Compound & System & Method & Result \\
\hline
cuprite (cuprous oxide) & vanadium incorporated on the Cu sublattice & HSE06 hybrid DFT & distance from the V atom to its nearest neighbour, O (charge +1) 1.84 Å; displacement of the V atom from the lattice site (charge +1) 0.14 Å; distance from the V atom to its nearest neighbour, O (charge 0) 1.94 Å; displacement of the V atom from the lattice site (charge 0) 0.00 Å \\
tetragonal germanium dioxide & vanadium incorporated on the Ge sublattice & r2SCAN meta-GGA & distance from the V atom to its nearest neighbour, O (charge +1) 1.86 Å; displacement of the V atom from the lattice site (charge +1) 0.00 Å; distance from the V atom to its nearest neighbour, O (charge 0) 1.91 Å; displacement of the V atom from the lattice site (charge 0) 0.00 Å; distance from the V atom to its nearest neighbour, O (charge -1) 1.95 Å; displacement of the V atom from the lattice site (charge -1) 0.00 Å \\